DFT results

Calculations on Ba2Mg4Ge3Bi (space group P-4m2, #115) with DFT (r2SCAN) yield an absorption of a small sphere in water (400 to 700 nm) of 10 μm²/μm³ and an absorption of a small sphere in water (700 to 1350 nm) of 8.7 μm²/μm³.
Calculations on AgInCr4S8 (space group F-43m, #216) with DFT (r2SCAN) yield a field gradient Vzz (Ag) of 0.00 ×10²¹ V/m², a field gradient Vzz (In) of 0.00 ×10²¹ V/m², a field gradient Vzz (Cr) of -1.23 ×10²¹ V/m², a field gradient's asymmetry (Cr) of 0.00, a quadrupole coupling size (Cr) of 4.45 MHz and a highest NQR line (Cr) of 2.23 MHz.
With DFT (r2SCAN), we obtain for Ti4Ir2In5 (space group P2/m, #10) (remark: metallic, and in good metals electrons carry most of the heat) a bulk over shear modulus of 1.80, a longitudinal sound speed of 4.64 km/s, a transverse sound speed of 2.62 km/s, a mean sound speed of 2.92 km/s, a Debye temperature of 326 K and a minimum lattice thermal conductivity of 0.78 W/(m K).
With DFT (r2SCAN), we obtain for Zr4W2Ga3C3 (space group C2/c) an electrons per atom (filled shells, Ga 4p) of 2.3, a band centre from the Fermi level (filled shells, Ga 4p) of -3.11 eV, an electrons per atom (filled shells, C 2p) of 3.2 and a band centre from the Fermi level (filled shells, C 2p) of -4.53 eV.